Simulation summary

gas-phase reaction ScCp2(NEt2) → ScCp2 + NEt2 | ωB97M(2)//PBE0-D3(BJ) (remark: not checked against measurements) | bond dissociation enthalpy at 298 K 325.8 kJ/mol
gas-phase reaction GeCl2(OiPr)2 → GeCl2(OiPr) + OiPr | r2SCAN-D4//PBE0-D3(BJ) (remark: not checked against measurements) | bond dissociation enthalpy at 298 K 339.2 kJ/mol
gas-phase reaction Hf(NMe2)(OiPr)3 → Hf(OiPr)3 + NMe2 | PBE0-D3(BJ) (remark: not checked against measurements) | bond dissociation enthalpy at 298 K 363.4 kJ/mol | reaction entropy at 298 K and 1 bar 204 J/(mol K)
gas-phase reaction SH → S + H | ωB97M(2)//PBE0-D3(BJ) (remark: not checked against measurements) | bond dissociation enthalpy at 298 K 352.2 kJ/mol
gas-phase reaction GeCl2(NMe2)2 → GeCl2(NMe2) + NMe2 | PBE0-D3(BJ) (remark: not checked against measurements) | bond dissociation enthalpy at 298 K 274.5 kJ/mol | reaction entropy at 298 K and 1 bar 203 J/(mol K)
gas-phase reaction Pb(NH2)4 → Pb(NH2)3 + NH2 | PBE0-D3(BJ) (remark: not checked against measurements) | bond dissociation enthalpy at 298 K 184.2 kJ/mol | reaction entropy at 298 K and 1 bar 153 J/(mol K)
gas-phase reaction BiH2(NHtBu) → BiH2 + NHtBu | PBE0-D3(BJ) (remark: not checked against measurements) | bond dissociation enthalpy at 298 K 183.3 kJ/mol | reaction entropy at 298 K and 1 bar 173 J/(mol K)
gas-phase reaction Hf(SiCl3)Cl3 → HfCl3 + SiCl3 | ωB97M-V//PBE0-D3(BJ) (remark: not checked against measurements) | bond dissociation enthalpy at 298 K 265.1 kJ/mol | Gibbs energy of reaction at 298 K and 1 bar 212 kJ/mol | Gibbs energy of reaction at 500 K and 1 bar 173 kJ/mol | Gibbs energy of reaction at 700 K and 1 bar 134 kJ/mol
gas-phase reaction HfCl3(NHtBu) → HfCl3 + NHtBu | ωB97M(2)//PBE0-D3(BJ) (remark: not checked against measurements) | bond dissociation enthalpy at 298 K 440.2 kJ/mol
gas-phase reaction SeHMe → SeH + Me | r2SCAN-D4//PBE0-D3(BJ) | bond dissociation enthalpy at 298 K 247.5 kJ/mol
gas-phase reaction BF3(CO) → BF3 + CO | PBE0-D3(BJ) (remark: this method missed its lab check; a ligand is only loosely held) | bond dissociation enthalpy at 298 K 7.7 kJ/mol | reaction entropy at 298 K and 1 bar 107 J/(mol K)
the gas-phase reaction GeH3(iBu) → GeH3 + iBu | PBE0-D3(BJ) | bond dissociation enthalpy at 298 K 303.7 kJ/mol | reaction entropy at 298 K and 1 bar 172 J/(mol K)
gas-phase reaction BBr3(CO) → BBr3 + CO | r2SCAN-D4//PBE0-D3(BJ) (remark: this method missed its lab check) | bond dissociation enthalpy at 298 K 29.1 kJ/mol
gas-phase reaction Ba(iPrCp)2 → Ba(iPrCp) + iPrCp | ωB97M(2)//PBE0-D3(BJ) (remark: not checked against measurements) | bond dissociation enthalpy at 298 K 374.2 kJ/mol
gas-phase reaction Sn(NiPr2)4 → Sn(NiPr2)3 + NiPr2 | ωB97M-V//PBE0-D3(BJ) (remark: not checked against measurements) | bond dissociation enthalpy at 298 K 209.1 kJ/mol | Gibbs energy of reaction at 298 K and 1 bar 135 kJ/mol | Gibbs energy of reaction at 500 K and 1 bar 86 kJ/mol | Gibbs energy of reaction at 700 K and 1 bar 39 kJ/mol
gas-phase reaction W(CO)5(SMe2) → W(CO)4(SMe2) + CO | r2SCAN-D4//PBE0-D3(BJ) (remark: this method missed its lab check) | bond dissociation enthalpy at 298 K 188.2 kJ/mol
gas-phase reaction AlH2Et → AlHEt + H | PBE0-D3(BJ) (remark: not checked against measurements) | bond dissociation enthalpy at 298 K 332.6 kJ/mol | reaction entropy at 298 K and 1 bar 113 J/(mol K)
gas-phase reaction Al(NMe2)(OH)2 → Al(OH)2 + NMe2 | CCSD(T)//PBE0-D3(BJ) (remark: not checked against measurements) | bond dissociation enthalpy at 298 K 390.7 kJ/mol
gas-phase reaction TiCpBr3 → TiCpBr2 + Br | ωB97M-V//PBE0-D3(BJ) (remark: unsure, as CCSD(T) disagrees) | bond dissociation enthalpy at 298 K 252.4 kJ/mol | Gibbs energy of reaction at 298 K and 1 bar 212 kJ/mol | Gibbs energy of reaction at 500 K and 1 bar 184 kJ/mol | Gibbs energy of reaction at 700 K and 1 bar 156 kJ/mol
gas-phase reaction AlCl2Br → AlCl2 + Br | PBE0-D3(BJ) (remark: not checked against measurements) | bond dissociation enthalpy at 298 K 401.5 kJ/mol | reaction entropy at 298 K and 1 bar 131 J/(mol K)
the gas-phase reaction RhCp(C2Me2)(CO) → RhCp(CO) + butyne, C2Me2: 2-butyne, butyne: 2-butyne | r2SCAN-D4//PBE0-D3(BJ) (remark: not checked against measurements; the program warned about an electronic state; a ground state's spin is unsure) | bond dissociation enthalpy at 298 K 197.0 kJ/mol
gas-phase reaction Co(iPr-amd)2 → Co(iPr-amd) + iPr-amd, iPr-amd: N,N'-diisopropylacetamidinato | ωB97M-V//PBE0-D3(BJ) (remark: not checked against measurements) | bond dissociation enthalpy at 298 K 412.6 kJ/mol | Gibbs energy of reaction at 298 K and 1 bar 352 kJ/mol | Gibbs energy of reaction at 500 K and 1 bar 307 kJ/mol | Gibbs energy of reaction at 700 K and 1 bar 262 kJ/mol
gas-phase reaction Cu(acac)(C2H4) → Cu(acac) + C2H4, acac: acetylacetonato | CCSD(T)//PBE0-D3(BJ) | bond dissociation enthalpy at 298 K 162.6 kJ/mol
gas-phase reaction CuCp(N2) → CuCp + N2 | r2SCAN-D4//PBE0-D3(BJ) (remark: this method missed its lab check) | bond dissociation enthalpy at 298 K 162.8 kJ/mol
gas-phase reaction GeCl4(PH3) → GeCl4 + PH3 | ωB97M(2)//PBE0-D3(BJ) (remark: not checked against measurements; a ligand is only loosely held) | bond dissociation enthalpy at 298 K 2.5 kJ/mol
gas-phase reaction LaCl3(NH3) → LaCl3 + NH3 | ωB97M-V//PBE0-D3(BJ) (remark: not checked against measurements) | bond dissociation enthalpy at 298 K 117.1 kJ/mol | Gibbs energy of reaction at 298 K and 1 bar 77 kJ/mol | Gibbs energy of reaction at 500 K and 1 bar 47 kJ/mol | Gibbs energy of reaction at 700 K and 1 bar 18 kJ/mol
gas-phase reaction SbBr3 → SbBr2 + Br | CCSD(T)//PBE0-D3(BJ) | bond dissociation enthalpy at 298 K 263.1 kJ/mol
the gas-phase reaction InH2(OiPr) → InH2 + OiPr | ωB97M-V//PBE0-D3(BJ) (remark: not checked against measurements) | bond dissociation enthalpy at 298 K 332.3 kJ/mol | Gibbs energy of reaction at 298 K and 1 bar 284 kJ/mol | Gibbs energy of reaction at 500 K and 1 bar 251 kJ/mol | Gibbs energy of reaction at 700 K and 1 bar 218 kJ/mol
gas-phase reaction ZnF(OH) → ZnF + OH | PBE0-D3(BJ) (remark: not checked against measurements) | bond dissociation enthalpy at 298 K 388.3 kJ/mol | reaction entropy at 298 K and 1 bar 140 J/(mol K)
the gas-phase reaction ReF2 → ReF + F | r2SCAN-D4//PBE0-D3(BJ) (remark: a ground state's spin is unsure) | bond dissociation enthalpy at 298 K 576.9 kJ/mol
gas-phase reaction Hf(OH)(OMe)3 → Hf(OMe)3 + OH | ωB97M(2)//PBE0-D3(BJ) (remark: not checked against measurements) | bond dissociation enthalpy at 298 K 534.7 kJ/mol
gas-phase reaction TeMeBr → TeMe + Br | PBE0-D3(BJ) (remark: spin-orbit coupling is treated only roughly) | bond dissociation enthalpy at 298 K 216.0 kJ/mol | reaction entropy at 298 K and 1 bar 112 J/(mol K)